Calculated properties

Crystal & Space group & System & Functional & Remark & Result & measured \\
\hline
NiSi & Pmmn & (001) surface, 14.0 Å film & RPBE & - & density of electronic states g(E) within roughly 0.2 eV on either side of the Fermi level 0.429 states/eV per atom & - \\
monoclinic CdGeI4 & Pm, monoclinic & free-standing 2D crystal, 1-layer-thick film & vdW-DF-C09 & doubtful: it includes the strain energy of another functional's geometry & E_form -0.80 eV atom⁻¹ & - \\
orthorhombic ordered Hf0.5Zr0.5O2 & Pban, orthorhombic & substitutional Y on the Hf site, substitution level 1/4 & r2SCAN & - & total spin moment m_s of the cell 1 Bohr magnetons; largest local magnetic moment (spin contribution) 0.072 Bohr magnetons & - \\
SrCaHfRuO6 & I-4 & - & PBE & - & magnetic moment per atom 0.20 μB/atom & - \\
β-Sn & I41/amd & (110) surface, 8.2 Å film & MACE-MPA-0 (machine-learned potential) & - & surface energy 0.46 J m-2 & Sn (I41/amd): mean surface energy 0.685 J/m² (solid-vapour, at the melting point) \\
Ga5AlN4As2 & P3m1 & neutral As vacancy (next to 3 Al and 1 Ga), 36-atom cell & LDA & - & calculated energy of the lowest unoccupied state relative to the highest occupied state 0.000 eV & - \\
rhombohedral PbSnSSe & R3m, rhombohedral & - & PBE & - & volume 28.1 Å³/atom & - \\
monoclinic GeSSe & C2, monoclinic & substitutional Si on the Ge site, substitution level 1/12 & PET-OMat-S (machine-learned potential) & - & energy of substitution -0.73 eV & - \\
antifluorite Mg2Pb & - & substitutional Cu on the Mg site, substitution level 1/16 & PBE & - & density of electronic states g(E) within roughly 0.4 eV on either side of the Fermi level 0.183 states/eV per atom & - \\
orthorhombic Fe4Ni & Fmmm, orthorhombic & - & PBEsol & - & density of electronic states g(E) within roughly 0.4 eV on either side of the Fermi level 1.046 states/eV per atom; spin polarisation of the electronic states near the Fermi level -0.74 %; largest local magnetic moment (spin contribution) 2.323 Bohr magnetons & - \\
SrAg4AsSb & R3m & Te substituting for As, 1 in 4 & LDA & - & density of electronic states g(E) within roughly 0.4 eV on either side of the Fermi level 0.179 states/eV per atom & - \\
cubic ordered Sn0.25Ge0.75Se & Pm-3m, cubic & - & PBEsol & - & calculated density 5.921 g/cm^3; mean NN distance 2.839 Å; a-axis lattice constant 5.677 Å; mean Ge–neighbor distance (6 nearest neighbors) 2.839 Å & - \\
BiSb3Se3Te3 & Cm & - & SevenNet-l3i5+D3(BJ) (machine-learned potential) & - & volume 29.6 Å³/atom & - \\
trigonal ordered W0.5Mo0.5Se1.5Te0.5 & P3m1, trigonal & substitutional In on the W site, substitution level 1/4 & HSE06 & doubtful: the moment doesn't fit the electron count, so bands are partly filled on this k-mesh & calculated maximum gap around the Fermi energy 0.259 eV; calculated energy of the lowest unoccupied state relative to the highest occupied state 0.000 eV; total spin moment m_s of the cell 1.5 Bohr magnetons; largest local magnetic moment (spin contribution) 0.225 Bohr magnetons & - \\
trigonal AuCuSb2(10-10) & P-3m1, trigonal & thickness t = 3.7 Å & LDA & doubtful: it includes the strain energy of another functional's geometry & surface energy 0.49 J m-2 & - \\
monoclinic ordered GeS0.25Te0.75 & Pm, monoclinic & - & rVV10 & - & volume 27.9 Å³/atom & - \\